Simulation summary

compound; space group; theory; result
Ga3Zn2Ag7; P2/m; r2SCAN meta-GGA; "Ag 4d orbital occupancy per atom 9.8; silver 4d band centre (filled states only, Fermi level at zero) -5.19 eV; Zn 3d orbital occupancy per atom 10; zinc 3d band centre (filled states only, Fermi level at zero) -7.76 eV; Ga 4s orbital occupancy per atom 1.4; gallium 4s band centre (filled states only, Fermi level at zero) -6.33 eV"
ZrY3K3Te8; R-3m; r²SCAN+rVV10; "K 3p orbital occupancy per atom 6.0; K 3p-band center vs. VBM (occupied states) -13.97 eV; Y 4d orbital occupancy per atom 1.8; Zr 4d orbital occupancy per atom 2.6; Te 5s orbital occupancy per atom 1.7; Te 5s-band center vs. VBM (occupied states) -10.35 eV"
Sc3Ge2S; Immm; r2SCAN meta-GGA; "S 3p orbital occupancy per atom 4.8; sulfur 3p band centre (filled states only, Fermi level at zero) -4.40 eV"
C17H11Cl2N3Zn; P-1; r²SCAN+rVV10; "H 1s orbital occupancy per atom 0.7; H 1s-band center vs. VBM (occupied states) -5.99 eV; Cl 3p orbital occupancy per atom 5.7; Cl 3p-band center vs. VBM (occupied states) -1.59 eV"
Pt3Rh2Ni4; C2/m; r2SCAN meta-GGA; "Ni 3d orbital occupancy per atom 8.7; nickel 3d band centre (filled states only, Fermi level at zero) -2.20 eV; Rh 4d orbital occupancy per atom 8.2; rhodium 4d band centre (filled states only, Fermi level at zero) -3.01 eV; Pt 5d orbital occupancy per atom 9.0; platinum 5d band centre (filled states only, Fermi level at zero) -3.81 eV"
PtNi3Ca2Ge4; P-4m2; r2SCAN meta-GGA; "Ni 3d orbital occupancy per atom 8.9; nickel 3d band centre (filled states only, Fermi level at zero) -2.15 eV; Pt 5d orbital occupancy per atom 9.0; platinum 5d band centre (filled states only, Fermi level at zero) -4.13 eV; Ge 4s orbital occupancy per atom 1.5; germanium 4s band centre (filled states only, Fermi level at zero) -9.06 eV"
Ca2CuAuAs2; P-6m2; r2SCAN meta-GGA; "Cu 3d orbital occupancy per atom 9.8; copper 3d band centre (filled states only, Fermi level at zero) -3.68 eV; Au 5d orbital occupancy per atom 9.5; gold 5d band centre (filled states only, Fermi level at zero) -5.92 eV; As 4s orbital occupancy per atom 1.7; arsenic 4s band centre (filled states only, Fermi level at zero) -12.03 eV"
CrK2P2S7; C2/m; r²SCAN+rVV10; "K 3p orbital occupancy per atom 6.0; K 3p-band center vs. VBM (occupied states) -13.03 eV; Cr 3d orbital occupancy per atom 4.7; Cr 3d-band center vs. VBM (occupied states) -2.11 eV; P 3p orbital occupancy per atom 2.9; S 3p orbital occupancy per atom 4.6"
Al7Cu2La2Ca; R-3m; r2SCAN meta-GGA; "La 5d orbital occupancy per atom 2.5; lanthanum 5d band centre (filled states only, Fermi level at zero) -2.00 eV; La 4f orbital occupancy per atom 0.2; lanthanum 4f band centre (filled states only, Fermi level at zero) -1.28 eV; Cu 3d orbital occupancy per atom 9.7; copper 3d band centre (filled states only, Fermi level at zero) -3.57 eV"
Rh3Ca2Li; R-3m; r2SCAN meta-GGA; "Rh 4d orbital occupancy per atom 8.6; rhodium 4d band centre (filled states only, Fermi level at zero) -2.23 eV"
NiLi5F8; Cmmm; r²SCAN+U; "Ni 3d orbital occupancy per atom 7.9; Ni 3d-band center vs. VBM (occupied states) -3.16 eV; F 2p orbital occupancy per atom 5.7; F 2p-band center vs. VBM (occupied states) -2.45 eV"
CeAm2O4; Pbam; r²SCAN+U; "Ce 5d orbital occupancy per atom 1.2; cerium 5d band centre (filled states only, Fermi level at zero) -4.98 eV; Ce 4f orbital occupancy per atom 1.2; cerium 4f band centre (filled states only, Fermi level at zero) -0.60 eV; Am 6d orbital occupancy per atom 1.1; americium 6d band centre (filled states only, Fermi level at zero) -4.66 eV"